Calculated properties

With rev-vdW-DF2, we obtain for SiH2I adsorbed on Si-terminated IrSi(011) (axes b < a < c) precovered with 8.3 I per nm² (1.57 nm² cell) (remark: the layer rearranges into a higher form than its reference, and a lower one may exist; an adsorbed state may be short-lived) a net Bader charge on the adsorbate of 0.49 e, a work function change on adsorption of -0.16 eV and a highest harmonic wavenumber of the adsorbate of 2226 cm-1. With optB88-vdW//rev-vdW-DF2, we obtain for the reaction Cu(dmap)2* → Cu(dmap)* + dmap* on Al-terminated θ-CuAl2(001) precovered with 2.7 C2H5 per nm² (1.83 nm² cell, dmap: 1-dimethylamino-2-propoxide) (remark: the same calculation in rev-vdW-DF2 missed its lab check on clean surfaces' barriers; the saddle has no imaginary mode on a rigid slab; the surface itself rearranges) an energy of the transition state relative to the gas-phase reactant of -5.08 eV. With DD-r2SCAN, we obtain for the point defect Cl_C in diamond (carbon) (total magnetic moment 3 μB for q = 0 and 2 μB for q = -1) (remark: the spin is unsure) a mass-weighted displacement ΔQ between the charge states (0/-1) of 1.07 amu^½ Å and a largest displacement of an atom between the charge states (0/-1) of 0.13 Å. With LAK ΔSCF on r2SCAN geometries, we obtain for a Mo atom (bonded to 1 O at 2.36 Å, 8 Mo at 2.52 to 3.05 Å and 1 La at 3.10 Å; bonded to the added La; in the electrode's outer plane) at La on Mo's site (1.6 Å into the amorphous SiO2 from the electrode's outer plane) in a stack of amorphous SiO2 between Mo(110) electrodes with 1.8 more O per nm² (remark: atoms' shifts narrowly missed their lab check; one small model of the interface; the stack has a lower, rebuilt form; includes a wider rearrangement of the stack; atoms move off their sites) a core-level Mo 3d5/2 binding energy (from the Fermi level, calibrated to one measured line) of 227.60 eV and a core-level Mo 3d binding-energy shift (relative to the mean line inside the electrode without the defect) of -0.52 eV. Calculations on an anatase TiO₂ supercell of 16 formula units with 1 In and 1 Ta substituting for Ti (fully optimized lattice, most stable atomic arrangement found) with r2SCAN+rVV10 (remark: this method missed its lab check; the rutile cell can't hold a distortion that may lower it; these methods wrongly put other TiO2 phases below rutile) yield an energy relative to the rutile phase of 19.7 meV per formula unit. Calculations on a surface Ti atom (bonded to 5 N, and to N of the adsorbate; 0.2 Å above the adsorbate-free surface's top heavy atom) beside the adsorbed product of the step SiH2(NHtBu)2 → SiH2(NHtBu)* + NHtBu* on bare TiN (100) substrate (adsorbed at a surface density of 0.86 × 10¹⁴ per cm²) with PBEsol ΔSCF on r2SCAN+rVV10 geometries (remark: its lab check passed, but had no case like this; the program warned about the relaxation's electronic state; its calibration, in a metal, may not carry over; the product may have lower forms) yield a core-level Ti 2p3/2 binding energy (from the Fermi level, calibrated to one measured line) of 455.19 eV. With RPBE on r2SCAN geometries, we obtain for Zn on Zr's site in amorphous Cu50Zr50 (mean over sites) (remark: not checked against measurements; a learned potential made the glass; only 1 site gave a value) a substitution energy (against bulk Zn and bulk Zr) of 0.10 eV. Calculations on an O atom (bonded to 2 In and 1 Ga; 3.08 Å from the defect) at an O vacancy (charge +2; the missing O was bonded to 1 In and 3 Zn; nearest metals Zn at 1.8 Å, Zn at 2.0 Å, Zn at 2.2 Å, In at 2.4 Å and Ga at 3.5 Å) in amorphous phase of In-Ga-Zn-O with 1:1:4 cation stoichiometry with HSE06 on r2SCAN geometries (remark: such values missed their lab check; a learned potential made the glass) yield a quadrupole coupling C_Q of ¹⁷O of 4.45 MHz.